Calculated properties

AlVMoO7 (100) in Pnma, no. 62
functional: HSE06, as a correction to r2SCAN
EA (HSE06): 5.90 eV
HSE06 depth of the valence band maximum below the vacuum level: 9.76 eV

tetragonal zircon bismuth vanadium tetraoxide (100) in I41/amd, no. 141
functional: HSE06, as a correction to r2SCAN
EA (HSE06): 4.30 eV
HSE06 depth of the valence band maximum below the vacuum level: 8.17 eV

CaY2O4 in Fd-3m, (100) surface
functional: HSE06, as a correction to r2SCAN
EA (HSE06): 0.15 eV
HSE06 depth of the valence band maximum below the vacuum level: 5.96 eV

CaSi2B2O8 in P-1, (1-10) surface
functional: HSE06, as a correction to r2SCAN
EA (HSE06): -0.83 eV
HSE06 depth of the valence band maximum below the vacuum level: 7.21 eV

ZnAl2GeN4 in I-42m, (110) surface
functional: HSE06, as a correction to r2SCAN
EA (HSE06): 2.62 eV
HSE06 ionization potential of the most stable surface: 6.87 eV

TbMg4O(BO3)3 (010) in Cm, no. 8
functional: HSE06, as a correction to r2SCAN
remark: from the mean of two faces 0.9 eV apart; a learned potential puts a cut that couldn't be used 0.34 J/m² lower; the crystal distorts in a learned potential; 4f levels left out
EA (HSE06): 2.00 eV
HSE06 depth of the valence band maximum below the vacuum level: 7.88 eV

BaSrCaWO6 (010) in Cm, no. 8
functional: HSE06, as a correction to r2SCAN
EA (HSE06): 2.13 eV
HSE06 ionization potential of the most stable surface: 6.69 eV

Ba3CrO6 in Cmc21, (110) surface
functional: HSE06, as a correction to r2SCAN
EA (HSE06): 2.44 eV
HSE06 depth of the valence band maximum below the vacuum level: 4.30 eV

Ca3MgTe4 (201) in Cmmm, no. 65
functional: HSE06, as a correction to r2SCAN
remark: about 0.5 eV more on a face of like energy
EA (HSE06): 2.71 eV
HSE06 ionization potential of the most stable surface: 4.93 eV

Zn3W2O9 (101) in P21/m, no. 11
functional: HSE06, as a correction to r2SCAN
EA (HSE06): 2.81 eV
HSE06 depth of the valence band maximum below the vacuum level: 8.06 eV

CsCuO2 in Cmcm, (110) surface
functional: HSE06, as a correction to r2SCAN
EA (HSE06): 1.48 eV
HSE06 ionization potential of the most stable surface: 4.50 eV

Ba3Er2O5Cl2 (001) in I4/mmm, no. 139
functional: HSE06, with the vacuum from r2SCAN
remark: 4f levels left out
EA (HSE06): 1.26 eV
HSE06 ionization potential of the most stable surface: 6.47 eV

BaZn2Si2O7 (110) in Cmcm, no. 63
functional: HSE06, as a correction to r2SCAN
remark: about 1.3 eV less on a face of like energy
EA (HSE06): 2.68 eV
HSE06 depth of the valence band maximum below the vacuum level: 7.95 eV

Sm3GaO6 (110) in Cmc21, no. 36
functional: HSE06, as a correction to r2SCAN
remark: 4f levels left out
EA (HSE06): 0.69 eV
HSE06 ionization potential of the most stable surface: 6.03 eV

ilmenite CdTiO3 in R-3, (0001) surface
functional: HSE06, as a correction to r2SCAN
remark: about 1.3 eV more on a face of like energy
EA (HSE06): 1.81 eV
HSE06 ionization potential of the most stable surface: 6.47 eV

Ag2ZnSiTe4 (102) in I-4, no. 82
functional: HSE06, as a correction to r2SCAN
remark: a learned potential puts a cut that couldn't be used 0.08 J/m² lower
EA (HSE06): 4.02 eV
HSE06 ionization potential of the most stable surface: 5.54 eV